r2SCAN predicts that CuNiTe [F4̄3m, no. 216] has a ΔEf of -0.07 eV per atom. r2SCAN predicts that Ni2ZnAl [P4/mmm] has a ΔEf of -0.47 eV per atom. r2SCAN gives YbY₂S₄ [I4̄2d, no. 122] a ΔEf of -2.39 eV per atom. r2SCAN predicts that Na3CePu2S6 [C2/m] has a ΔEf of -1.99 eV per atom. r2SCAN predicts that ZrTi₃Sb₂P₂ [P3m1, no. 156] has a ΔEf of -1.07 eV per atom. r2SCAN predicts that La12RuIr6 [R-3] has a ΔEf of -0.66 eV per atom. r2SCAN gives Nd2Ni7P4 [Pmn21] a ΔEf of -0.89 eV per atom. r2SCAN+U gives K₂MnP₄O₁₂ [Cc, no. 9] a ΔEf of -2.50 eV per atom. r2SCAN gives Ba₂PtZn₃Sn₄ [P4̄m2, no. 115] a ΔEf of -0.53 eV per atom. r2SCAN gives RhPt3 [Cmmm] a ΔEf of -0.01 eV per atom. r2SCAN+U+rVV10 gives CoCrI₆ [C2/c, no. 15] a ΔEf of -0.32 eV per atom. r2SCAN gives Sr₂MoO₅ [C2/m, no. 12] a ΔEf of -2.74 eV per atom.